First-principles data

* CH3C(C)C(CH3)CO* + O* → CH2C(C)C(CH3)CO* + OH* on Ru(10-15): RPBE//rev-vdW-DF2 activation barrier from the separately adsorbed reactants 1.23 eV
* Langmuir–Hinshelwood step cyclo[C(CH)CHCHCHCH](a) + O(a) → cyclo[C(C)CHCHCHCH](a) + OH(a) over Rh(111): r2SCAN+rVV10//rev-vdW-DF2 (remark: the same calculation in rev-vdW-DF2 missed its lab check; the slab's lower magnetic state isn't used) activation barrier from the separately adsorbed reactants 1.40 eV
* N2H4* + I* → NH2NH* + HI* on TiN(100) (N/Ti termination): rev-vdW-DF2 (remark: this method missed its lab check; a lower minimum lies just before the saddle; the top lies below the separated reactants or products) activation barrier from the separately adsorbed reactants 1.60 eV
* reaction Ti(CH3)Cl3* + Al* → Ti(CH3)Cl2* + AlCl* on Al-terminated γ-TiAl(110): optB88-vdW//rev-vdW-DF2 (remark: the same calculation in rev-vdW-DF2 missed its lab check) activation barrier from the separately adsorbed reactants 0.24 eV
* reaction TaF* + H* → Ta* + HF* on N-terminated ε-TaN(10-11): r2SCAN+rVV10//rev-vdW-DF2 (remark: the same calculation in rev-vdW-DF2 missed its lab check; freeing the products takes more than this barrier; a reactant or product has no intact minimum) activation barrier from the separately adsorbed reactants 3.79 eV
* HfCl4* + H* → HfCl3* + HCl* on HfN(100) (Hf/N termination): rev-vdW-DF2 (remark: this method missed its lab check; the program warned about an electronic state; freeing the products takes more than this barrier; probably too high; only an estimate, as no saddle converged; a reactant or product has no intact minimum) activation barrier from the separately adsorbed reactants 2.91 eV
* the reaction Ta(CH3)4Cl* + H* → Ta(CH3)3Cl* + CH4* on Al-terminated Al3Ta(110): r2SCAN+rVV10//rev-vdW-DF2 (remark: the same calculation in rev-vdW-DF2 missed its lab check; a lower path, on which other bonds change too, may exist; a lower minimum lies just before the saddle) activation barrier from the separately adsorbed reactants 0.58 eV
* surface reaction Al(C2H5)3Br(ads) + TiBr3(ads) → Al(C2H5)2Br(ads) + Ti(C2H5)Br3(ads) on Al-terminated Al3Ti(110): rev-vdW-DF2 (remark: this method missed its lab check; the program warned about an electronic state; the barrier may be too low, as DFT didn't follow the whole path; a reactant or product has no intact minimum) activation barrier from the separately adsorbed reactants 0.38 eV
* the reaction Mo(N(CH3)2)2* + H* → Mo(N(CH3)2)* + HN(CH3)2* on Mo(321): RPBE//rev-vdW-DF2 (remark: the saddle is only one stage's, and another may be higher; DFT didn't follow the whole path) activation barrier from the separately adsorbed reactants 1.52 eV
* reaction Ir(C2H4)2(Cp)* + O* → Ir(cyclo[CCHCHCHCH])(C2H4)2* + OH* on Ir(111): rev-vdW-DF2 (remark: this method missed its lab check; a lower path, on which other bonds change too, may exist) activation barrier from the separately adsorbed reactants 0.64 eV
* WOF4* + Zn* → WOF3* + ZnF* on W(110): rev-vdW-DF2 (remark: this method missed its lab check; only an estimate, as no saddle converged; the top lies below the separated reactants or products) activation barrier from the separately adsorbed reactants -0.18 eV
* surface reaction Nb(CH3)3Cl2(ads) + SiI3(ads) → Nb(CH3)3Cl(ads) + SiClI3(ads) on Si-terminated NbSi2(10-12): RPBE//rev-vdW-DF2 (remark: only an estimate, as no saddle converged) activation barrier from the separately adsorbed reactants 1.19 eV
* the reaction RhH(CO)2* + H* → Rh(CO)2* + H2* on Al/Rh-terminated RhAl(110): rev-vdW-DF2 (remark: this method missed its lab check) activation barrier from the separately adsorbed reactants 2.05 eV
* reaction dmap* + NH3* → Hdmap* + NH2* on Cu(111), Hdmap: 1-dimethylamino-2-propanol, dmap: 1-dimethylamino-2-propoxide: rev-vdW-DF2 (remark: this method missed its lab check) activation barrier from the separately adsorbed reactants 0.91 eV
* reaction NiCp2* + H* → Ni(Cp)* + CpH* on Ni-terminated δ-Ni2Si(100) (axes b < a < c): RPBE//rev-vdW-DF2 (remark: the path may rise further; only an estimate, as no saddle converged) activation barrier from the separately adsorbed reactants 1.32 eV
* CH2* + O* → CH* + OH* on Ni(111): RPBE//rev-vdW-DF2 activation barrier from the separately adsorbed reactants 1.20 eV
* the reaction CH2C(O)CHC(CH)O* + O* → CH2C(O)CHC(C)O* + OH* on Co(0001): optB88-vdW//rev-vdW-DF2 (remark: the same calculation in rev-vdW-DF2 missed its lab check) activation barrier from the separately adsorbed reactants 1.50 eV
* reaction Hf(N(CH3)2)* + H* → Hf* + HN(CH3)2* on Si-terminated HfSi(210) (axes b < c < a): rev-vdW-DF2 (remark: this method missed its lab check; a lower minimum lies just before the saddle; only an estimate, as no saddle converged) activation barrier from the separately adsorbed reactants 1.30 eV
* reaction of adsorbed Al(CH3CH(CH2)CH3)2 with adsorbed NiCl2 to give adsorbed Al(CH3CH(CH2)CH3)2Cl and NiCl on the Al/Ni-terminated (110) surface of NiAl: optB88-vdW//rev-vdW-DF2 (remark: the same calculation in rev-vdW-DF2 missed its lab check; the saddle has no imaginary mode on a rigid slab) activation barrier from the separately adsorbed reactants 0.40 eV
* formation of Mo(NH2)Cl2* and HCl* from Mo(NH2)Cl3* and H* on the (001) facet of β-Mo2N terminated by both molybdenum and nitrogen: RPBE//rev-vdW-DF2 (remark: the program warned about an electronic state; only an estimate, as no saddle converged) activation barrier from the separately adsorbed reactants 2.64 eV
* O* + NH3* → OH* + NH2* on Al-terminated RuAl(100): r2SCAN+rVV10//rev-vdW-DF2 (remark: the same calculation in rev-vdW-DF2 missed its lab check; a lower minimum lies just before the saddle; the top lies below the separated reactants or products) activation barrier from the separately adsorbed reactants -0.24 eV
* reaction Ti(CH3CH(CH3)O)* + H* → Ti* + CH3CH(CH3)OH* on Si-terminated C54-TiSi2(111): r2SCAN+rVV10//rev-vdW-DF2 (remark: the same calculation in rev-vdW-DF2 missed its lab check; the saddle is only one stage's, and another may be higher; DFT didn't follow the whole path) activation barrier from the separately adsorbed reactants 1.88 eV
* H2_ads + Cl_ads -> HCl_ads + H_ads on t-MoSi2(112) (Si-terminated): RPBE//rev-vdW-DF2 activation barrier from the separately adsorbed reactants 1.29 eV
* the reaction Co(tmeda)Cl2* + Al(CH3)2* → Co(tmeda)Cl* + Al(CH3)2Cl* on Al/Co-terminated CoAl(110), tmeda: tetramethylethylenediamine: optB88-vdW//rev-vdW-DF2 (remark: the same calculation in rev-vdW-DF2 missed its lab check; only an estimate, as no saddle converged) activation barrier from the separately adsorbed reactants 0.10 eV